First-principles data

GaMg$_2$BaSi [I4mm, tetragonal]; DFT (r2SCAN); wavelength (dip in reflectance): 520 nm; reflectance (dip in reflectance): 43 %
LaCu4Ag [F-43m]; DFT (r2SCAN); wavelength (dip in reflectance): 460 nm; reflectance (dip in reflectance): 47 %
Y2Ru3PtSi4 [P-4m2]; DFT (r2SCAN); wavelength (dip in reflectance): 580 nm; reflectance (dip in reflectance): 45 %
Zn$_3$Cu$_2$La [P6/mmm, hexagonal]; DFT (r2SCAN); wavelength (dip in reflectance): 550 nm; reflectance (dip in reflectance): 52 %